First-principles data

K3CdB5O10 (space group P2_1/c) / r²SCAN / net spin moment: 0.00 μB/atom
MgPd (space group P4/mmm) / revTPSS / formation energy per atom: -0.66 eV atom⁻¹
AgAsS (space group Pnma) / r2SCAN+rVV10 / net spin moment: 0.00 μB/atom
gallium nitride (GaN) / HSE06 / calculated E_g (direct): 3.21 eV / crystal density: 6.11 g/cm³; vs experiment: band gap = 3.4 eV (2H), density = 6.095 g/cm³
Y2Ni12Ge7 (space group P-6), (10-10) surface, no spin / r2SCAN+rVV10 / specific surface energy: 1.72 J m⁻²
Fe2GaO2(BO3) (space group Pbam), (001) face, on: cation, u: Fe 4.5 / r2SCAN+U with 4.5 eV on Fe (remark: with the H2O split) / adsorption energy of H2O at a cation site: -1.02 eV / H2O adsorption energy minus NH3 adsorption energy on a metal/metalloid cation: 0.11 eV
Mg2Al7 (space group P-31m) / PBEsol / formation energy per atom: 0.02 eV atom⁻¹
Rb2HgSnTe4 (space group I-42m), neutral Hg vacancy defect / r2SCAN+rVV10 / change in net spin moment caused by a single vacancy: 0.00 Bohr magnetons
(111)-oriented Ti3Ge2 surface (space group P4/mbm) / PBEsol / specific surface energy: 2.06 J m⁻²
(120)-oriented Ba4InI3 surface (space group P2/c) / r2SCAN+rVV10 / work function Φ: 2.11 eV
Ca2TiPt7As2P (space group I-4m2), (001) surface / the study of adsorption in HSE06 (starting from r2SCAN's structures) / E_ads of CO (HSE06): -1.298 eV
(110)-oriented AgMg2GaSe4 surface (space group I-42m) / r2SCAN+rVV10 / specific surface energy: 0.57 J m⁻²
PtO (space group P42/mmc) / PBEsol / formation energy per atom: -0.28 eV atom⁻¹; vs experiment: formation enthalpy = -71.18 kJ/mol (298 K)
InGaAsP (space group Pmm2) / r2SCAN+rVV10 / degree of flatness of the equilibrium particle shape: 1.05 / sphericity of the equilibrium crystal shape: 0.92
ScInTe3 (space group R3m) / the study of doping limits (r2SCAN+rVV10, against HSE06's band edges) / p-type doping limit above the VBM: -0.26 eV / n-type doping limit (E_CBM − E_F): 0.26 eV
SnVO2 (space group R-3m) / r²SCAN / shear elastic modulus: 55 GPa / Young's modulus of elasticity: 144 GPa
Cd16Be7MoO24 (space group Pm) / r²SCAN (remark: the magnetic order is undecided) / maximum on-site magnetic moment: 0.92 Bohr magnetons / volume magnetization μ_0M: 0.04 T / unsigned degree of spin polarisation at E_F: 1 % / energy by which FM order is favored over the best competing order: 0.0 meV per magnetic atom
La4MgMo2O12 (space group C2/m) / r2SCAN+U / cell volume per atom: 14.6 Å3/atom
Cu30Si2H (space group P4/mmm), no spin / r²SCAN / formation energy per atom: 0.03 eV atom⁻¹
ZnIn2SnN4 (space group I-42m) / r²SCAN / calculated energy band gap: 0.11 eV
BaLa8CoSi6O26 (space group P3), Ni at an interstitial site / r2SCAN+U (remark: with the framework broken) / single-atom nickel binding energy in the host: -2.60 eV
Ca7Mg4PdO12 (space group P3m1) / PBE0 / calculated energy band gap: 3.73 eV
Co3Pt7 (space group C2/m) / r2SCAN+rVV10 (remark: 71% if the elements aren't told apart) / fraction of the Wulff shape covered by the predominant {hkl} family: 40 %
Ag2MgSnSe4 (space group I-42m) / the study of doping limits (r2SCAN+rVV10, against HSE06's band edges) / n-type doping limit (E_CBM − E_F): 0.218 eV / p-type doping limit above the VBM: 0.21 eV